DFT results

bare TiN(100), surface Ti atom (bonded to 5 N, and to I of the adsorbate; level with the adsorbate-free surface's top heavy atom) beside reacted HI (split into I (on Ti) and H (on Ti)), coverage 0.86 per nm² | r2SCAN+rVV10 (remark: other products may be lower) | smallest bonded Ti–N distance: 2.12 Å | maximum Ti–N bond length: 2.14 Å | Ti–I bond length to the adsorbate: 2.77 Å
clean AlN(10-10) surface, Ti atom (in C6H18N3Ti; bonded to 3 N, and to 2 N of the surface) of the adsorbed product of the step Ti(NMe2)4 → Ti(NMe2)3* + NMe2*, coverage 1.08 per nm² | r2SCAN+rVV10 (remark: the product may have lower forms) | smallest bonded Ti–N distance: 1.93 Å | maximum Ti–N bond length: 2.28 Å | shortest Ti–N bond length to the surface: 2.02 Å | longest Ti–N bond length to the surface: 2.05 Å | perpendicular height above the outermost heavy atom of the adsorbate-free substrate: 1.6 Å